[r2SCAN] LaZnGa3 (space group I4mm, #107): shear modulus = 39 GPa, modulus of elasticity = 100 GPa
[r2SCAN+rVV10] Pr2SiO4(CN2) (space group P-1, #2): shear modulus = 49 GPa, modulus of elasticity = 125 GPa
[r2SCAN] Ca3Al2Si2 (space group Immm): shear modulus = 39 GPa, modulus of elasticity = 93 GPa
[r2SCAN] YbAuIn (space group P-62m, #189): shear modulus = 29 GPa, modulus of elasticity = 77 GPa
[r2SCAN] Sc5Co4Ag (space group P4/mmm, #123), NM calculation: shear modulus = 57 GPa, modulus of elasticity = 147 GPa
[r2SCAN+rVV10] Y3TaO7 (space group C222_1, #20): shear modulus = 88 GPa, modulus of elasticity = 221 GPa
[r2SCAN] HfZr2C (space group R-3m): shear modulus = 72 GPa, modulus of elasticity = 182 GPa
[r2SCAN] Sc3PbB (space group Pm-3m, #221): shear modulus = 72 GPa, modulus of elasticity = 169 GPa